crystal & system & method & remark & log10(k_−1/s⁻¹) for the reverse step at 250 °C \\
\hline
TiN(111), with a full layer of O in the places of the next N, and H on one O in three & reaction O-H* + Hf(NMe2)4 → O-Hf(NMe2)3* + HNMe2 (Hf(NMe2)4 = tetrakis(dimethylamido)hafnium) at a full inhibitor layer of 3-hexyne (bound by hexyne + H* → C6H11*; 3.1 per nm²), less one molecule per cell,, 1.62 nm² cell, gas at 10 Pa & transition-state theory on rev-vdW-DF2//r2SCAN+rVV10 & not checked against measurements; from a constrained structure, not a true saddle; other bonds change too; with estimated vibrations & 10.3 \\